ZnIn$_5$Te$_8$ in C2, neutral Te vacancy defect (site 4 of 4), cell size N$_{atoms}$ = 28 / BEEF-vdW / electronic DOS in a window of about ±0.4 eV centered on the Fermi energy 0.098 states/eV per atom
Ge$_3$Sb$_2$SeTe$_5$ in Cm, neutral Te vacancy defect (site 5 of 5), cell size N$_{atoms}$ = 33 / r2SCAN-L / electronic DOS in a window of about ±0.4 eV centered on the Fermi energy 0.406 states/eV per atom
TiNbWRu in Pmmm, neutral W vacancy defect, cell size N$_{atoms}$ = 32 / r2SCAN / electronic DOS in a window of about ±0.4 eV centered on the Fermi energy 0.649 states/eV per atom
Mg$_6$InGa$_5$ in C2/m, neutral Ga vacancy defect (site 3 of 3), cell size N$_{atoms}$ = 24 / HSE06 / electronic DOS in a window of about ±0.4 eV centered on the Fermi energy 0.332 states/eV per atom